Simulation summary

Ru2CoAl2 (space group I4/mmm); PET-OMat-S (machine-learned potential); elastic tensor component C44: 119.0 GPa; Hill-averaged Poisson ratio: 0.302; polycrystalline P-wave velocity: 5.989 km/s; transverse sound velocity vt of the polycrystalline aggregate: 3.192 km/s; Debye temperature from elastic wave velocities: 446.2 K
RbKSc2As2O (space group I4mm); DFT-PBEsol; elastic tensor component C44: 13.37 GPa; Hill-averaged Poisson ratio: 0.209; polycrystalline P-wave velocity: 4.256 km/s; transverse sound velocity vt of the polycrystalline aggregate: 2.580 km/s; Debye temperature from elastic wave velocities: 297.0 K
Mg3LaAl8 (space group P3m1); PET-OMat-S (machine-learned potential); elastic tensor component C44: 25.04 GPa; Hill-averaged Poisson ratio: 0.345
rhombohedral WLi3O3F3 (space group No. 146); PET-MAD-S 1.6 (machine-learned potential); elastic tensor component C44: 31.32 GPa; highest Γ-point phonon frequency of the simulation cell: 938.8 1/cm; Hill-averaged Poisson ratio: 0.259; polycrystalline P-wave velocity: 4.830 km/s; transverse sound velocity vt of the polycrystalline aggregate: 2.755 km/s; Debye temperature from elastic wave velocities: 420.0 K
rhombohedral CuAgCo2 (space group No. 160); PET-OMat-S (machine-learned potential); elastic tensor component C44: 39.15 GPa; Hill-averaged Poisson ratio: 0.334; polycrystalline P-wave velocity: 4.779 km/s; transverse sound velocity vt of the polycrystalline aggregate: 2.387 km/s; Debye temperature from elastic wave velocities: 339.5 K
V2Pd2C (space group R-3m); PET-MAD-S 1.6 (machine-learned potential); elastic tensor component C44: 59.39 GPa; Hill-averaged Poisson ratio: 0.325; polycrystalline P-wave velocity: 5.672 km/s; transverse sound velocity vt of the polycrystalline aggregate: 2.887 km/s; Debye temperature from elastic wave velocities: 416.2 K
tetragonal InRh2Y3 (space group No. 123); PET-MAD-S 1.6 (machine-learned potential); elastic tensor component C44: 32.42 GPa; Hill-averaged Poisson ratio: 0.342; polycrystalline P-wave velocity: 3.938 km/s; transverse sound velocity vt of the polycrystalline aggregate: 1.929 km/s; Debye temperature from elastic wave velocities: 229.7 K
InSnO2 (space group C2/m); MACE-MPA-0 (machine-learned potential); elastic tensor component C44: 32.65 GPa; Hill-averaged Poisson ratio: 0.317; polycrystalline P-wave velocity: 4.894 km/s; transverse sound velocity vt of the polycrystalline aggregate: 2.534 km/s; Debye temperature from elastic wave velocities: 332.6 K
trigonal InNiRbCl6 (space group No. 149); MACE-MPA-0 (machine-learned potential); elastic tensor component C44: 5.83 GPa; Hill-averaged Poisson ratio: 0.282; polycrystalline P-wave velocity: 3.126 km/s; transverse sound velocity vt of the polycrystalline aggregate: 1.724 km/s; Debye temperature from elastic wave velocities: 182.1 K
trigonal RhSrO6At (space group No. 149); PET-MAD-S 1.6 (machine-learned potential); elastic tensor component C44: 39.30 GPa; Hill-averaged Poisson ratio: 0.318; polycrystalline P-wave velocity: 4.836 km/s; transverse sound velocity vt of the polycrystalline aggregate: 2.497 km/s; Debye temperature from elastic wave velocities: 337.9 K
rhombohedral ordered Cd0.2Zn0.8S0.4Se0.6 (space group No. 160); Stillinger-Weber (force field); elastic tensor component C44: 32.43 GPa; Hill-averaged Poisson ratio: 0.294; polycrystalline P-wave velocity: 4.832 km/s; transverse sound velocity vt of the polycrystalline aggregate: 2.610 km/s; Debye temperature from elastic wave velocities: 306.6 K
BeHg3S4 (space group I-42m); PET-OMat-S (machine-learned potential); elastic tensor component C44: 33.19 GPa; Hill-averaged Poisson ratio: 0.318; polycrystalline P-wave velocity: 3.683 km/s; transverse sound velocity vt of the polycrystalline aggregate: 1.902 km/s; Debye temperature from elastic wave velocities: 222.8 K